First-principles data

GGA-PBEsol predicts that the (001) surface plane of BaTeO4 in P21/c, monoclinic (d_slab = 6.8 Å) has a surface energy σ of 0.46 J/m^2. HISS gives the (101) surface plane of La4YSn3 in I4/mcm, tetragonal (d_slab = 8.3 Å) (remark: doubtful: it includes the strain energy of another functional's geometry) a surface energy σ of 0.92 J/m^2. PET-OMat-S (machine-learned potential) predicts that the (110) surface plane of CoCu8 in I4/mmm, tetragonal (d_slab = 10.6 Å) has a surface energy σ of 1.57 J/m^2. r²SCAN predicts that the (11-20) surface plane of BaNiCu2 in R3m, rhombohedral (d_slab = 4.2 Å) has a surface energy σ of 0.98 J/m^2. HSE06 predicts that the (110) surface plane of Ca2Cr3O8 in C2/m, monoclinic (d_slab = 5.1 Å) (remark: doubtful: it includes the strain energy of another functional's geometry) has a surface energy σ of 0.64 J/m^2. HISS gives the (110) surface plane of Ba3LaAg4 in P4/mmm, tetragonal (d_slab = 8.3 Å) (remark: doubtful: it includes the strain energy of another functional's geometry) a surface energy σ of 0.49 J/m^2. GGA-PBEsol predicts that the (100) surface plane of Ti2Co2Al in P4/mbm, tetragonal (d_slab = 10.1 Å) has a surface energy σ of 2.37 J/m^2. r²SCAN predicts that the (010) surface plane of Hg2As3Br in C2/c, monoclinic (d_slab = 9.3 Å) has a surface energy σ of 0.77 J/m^2. N12 predicts that the (100) surface plane of V2WSi2 in P4/mbm, tetragonal (d_slab = 9.7 Å) (remark: doubtful: it includes the strain energy of another functional's geometry) has a surface energy σ of 2.86 J/m^2. SOGGA gives the (100) surface of Ra2MgF6 in I4/mmm (6.1 Å film) (remark: doubtful: it includes the strain energy of another functional's geometry) a surface energy σ of 0.57 J/m^2. r2SCAN+rVV10 predicts that the (11-20) surface plane of Hf2CSb in R-3m, rhombohedral (d_slab = 10.1 Å) has a surface energy σ of 1.98 J/m^2. LDA predicts that the (100) surface plane of AlBAs2 in P-4m2, tetragonal (d_slab = 16.4 Å) (remark: doubtful: it includes the strain energy of another functional's geometry) has a surface energy σ of 1.00 J/m^2. GGA-PBEsol predicts that the (110) surface plane of HfZr4C4N in I4/mmm, tetragonal (d_slab = 4.6 Å) has a surface energy σ of 1.90 J/m^2. PET-OMat-S (machine-learned potential) predicts that the (010) surface plane of Cs2AgCl7 in I4/mmm, tetragonal (d_slab = 7.6 Å) has a surface energy σ of 0.06 J/m^2. r²SCAN predicts that the (010) surface plane of α-PbO2 (d_slab = 14.8 Å) has a surface energy σ of 1.06 J/m^2. GGA-PBEsol gives the (001) surface plane of ScMnGe in I4/mmm, tetragonal (d_slab = 13.4 Å) a surface energy σ of 0.96 J/m^2. GGA-PBEsol predicts that the (100) surface of RbCuO2 in C2/c (12.7 Å film) has a surface energy σ of 0.45 J/m^2. r²SCAN gives the (110) surface plane of W2Pt3Pd in Pmm2, orthorhombic (d_slab = 9.0 Å) a surface energy σ of 2.15 J/m^2. r2SCAN+rVV10 predicts that the (001) surface plane of CoNi2Sn4 in C2/m, monoclinic (d_slab = 10.0 Å) (remark: doubtful: it includes the strain energy of another functional's geometry) has a surface energy σ of 1.15 J/m^2. r²SCAN predicts that the (010) surface of TeSO4 in Ima2 (12.3 Å film) has a surface energy σ of 0.46 J/m^2. r²SCAN predicts that the (110) surface plane of Cu5P2 in Ibam, orthorhombic (d_slab = 10.2 Å) has a surface energy σ of 0.99 J/m^2. PBEsol+D3(BJ) gives the (010) surface of In4Bi in C2/m (9.4 Å film) (remark: doubtful: it includes the strain energy of another functional's geometry) a surface energy σ of 0.78 J/m^2. r²SCAN predicts that the (100) surface plane of Ca2BeN2 in I4/mmm, tetragonal (d_slab = 7.0 Å) has a surface energy σ of 1.51 J/m^2. LDA gives the (110) surface of Sc2RuBi in P4/mmm (9.2 Å film) (remark: doubtful: it includes the strain energy of another functional's geometry) a surface energy σ of 1.41 J/m^2. GGA-PBEsol gives the (11-20) surface plane of AuCu5Sn6 in P-31m, trigonal (d_slab = 7.2 Å) a surface energy σ of 0.94 J/m^2. HSE06 predicts that the (100) surface plane of CdHg2ZnS4 in I-42m, tetragonal (d_slab = 11.5 Å) has a surface energy σ of 0.66 J/m^2. MACE-MPA-0 (machine-learned potential) predicts that the (100) surface plane of HfNb2IrO8 in Cmmm, orthorhombic (d_slab = 10.2 Å) has a surface energy σ of 1.21 J/m^2. MACE-MPA-0 (machine-learned potential) predicts that the (110) surface plane of Hf2PdAu3 in P4mm, tetragonal (d_slab = 4.9 Å) has a surface energy σ of 1.17 J/m^2. PET-OMAD-S (machine-learned potential) predicts that the (11-20) surface plane of Mg4Pd2GaAl in P-6m2, hexagonal (d_slab = 8.8 Å) has a surface energy σ of 1.11 J/m^2. HSE06 predicts that the (100) surface plane of ZrInTe in I4/mmm, tetragonal (d_slab = 6.0 Å) (remark: doubtful: it includes the strain energy of another functional's geometry) has a surface energy σ of 1.04 J/m^2. LDA gives the (110) surface plane of RhNi4 in I4/m, tetragonal (d_slab = 11.9 Å) (remark: doubtful: it includes the strain energy of another functional's geometry) a surface energy σ of 3.32 J/m^2. HSE06 predicts that the (100) surface plane of AgHg2BSe4 in I-4, tetragonal (d_slab = 8.6 Å) (remark: doubtful: it includes the strain energy of another functional's geometry) has a surface energy σ of 0.26 J/m^2.